Simulation summary

crystal & symmetry & theory & result \\
\hline
Pd5GeAs & P4/mmm & DFT (r2SCAN) & mean interband ε2 from 800 to 2500 nm 35 \\
Mg$_3$Zr$_3$N & #227 & DFT (r2SCAN) & states at the Fermi level per eV per atom of its element (Zr 4d) 1.11; states at the Fermi level per eV per atom of its element (N 2p) 0.084 \\
IrCuGa$_4$ & #141 & DFT (r2SCAN) & permittivity at 633 nm (ε1) -13; permittivity at 633 nm (ε2) 9.4 \\
YPdSb2 & P4/nmm & DFT (r2SCAN) & states at Fermi level with spin-orbit coupling 0.55 per eV per atom \\
LiPt(SO$_4$)$_2$ & #12 & DFT (r2SCAN) & magnetic moment 0.00 μB/atom \\
Cu$_4$GaGe & #74 & DFT (r2SCAN) & electrons per atom (filled shells, Ge 4s) 1.6; band centre from the Fermi level (filled shells, Ge 4s) -8.77 eV; electrons per atom (filled shells, Ge 4p) 3.2; band centre from the Fermi level (filled shells, Ge 4p) -4.33 eV \\
PdAuF6 & P21/c & DFT (r2SCAN) & mean spins with what they induce (Au) 1 μB \\
indium(I) selenide & #63 & r²SCAN+rVV10 & states at the Fermi level per eV per atom of its element (In 5s) 0.096; states at the Fermi level per eV per atom of its element (In 5p) 0.14; states at the Fermi level per eV per atom of its element (Se 4p) 0.14 \\
Y$_8$GeSi$_3$Te$_4$ & #166 & r²SCAN+rVV10 & interband ε2 (3 eV) 8.8; interband ε2 (5 eV) 10 \\
La$_6$RhIr$_2$N & #146 & DFT (r2SCAN) & interband ε2 (3 eV) 14; interband ε2 (5 eV) 7.9 \\
Cu$_2$FeGeTe$_4$ & #121 & r²SCAN+rVV10 & electron effective mass 0.94 m_e \\
Ba$_5$Bi$_5$O$_{13}$ & #5 & DFT (r2SCAN) & distance to the next valence band 0.17 eV \\
CoOs(NH3)6(SCN)6 & P-1 & r²SCAN+rVV10 & shear modulus 6.7 GPa; Young's modulus 18.3 GPa; Poisson ratio 0.36; density 2.31 g/cm³; hydrostatic bulk modulus 21.9 GPa; universal anisotropy index 1.5 \\
GdAl$_3$ & #166 & DFT (r2SCAN) & volume 19.6 Å³/atom \\
YMg8Ag4 & I4/mmm & DFT (r2SCAN) & absorption of a small sphere in water (400 to 700 nm) 20 μm²/μm³; absorption of a small sphere in water (700 to 1350 nm) 3.2 μm²/μm³ \\
Ba2MnP2 & Ibam & hybrid DFT (HSE06) & computed least direct gap 1.26 eV \\
Li2CaSnF8 & I-4 & DFT (r2SCAN) & nearest neighbours (Li–F) 1.89 Å; nearest neighbours (Sn–F) 2.05 Å; nearest neighbours (Ca–F) 2.29 Å \\
MgIrSn2 & Cmcm & DFT (r2SCAN) & bulk modulus 108 GPa \\
ZrNbN$_2$ & #57 & DFT (r2SCAN) & formation energy -1.58 eV/atom \\
EuNi6S8 & R-3 & DFT (r2SCAN) & elastic constant (C15) 3.0 GPa \\
IrAsS & #31 & DFT (r2SCAN) & electron effective mass 0.60 m_e \\
Y5PSe4 & I4/mmm & DFT (r2SCAN) & states at the Fermi level 0.41 per eV per atom \\
La4Cu3MoO12 & P21/m & r²SCAN shifted to the HSE06 gap & refractive index at long wavelengths 2.05; electronic permittivity 4.19; refractive index at 589 nm 2.13; birefringence at long wavelengths 0.038; birefringence at 589 nm 0.062; Abbe number 15 \\
La$_3$Ag & #123 & DFT (r2SCAN) & field gradient Vzz (Ag) -3.29 ×10²¹ V/m²; field gradient's asymmetry (Ag) 0.00 \\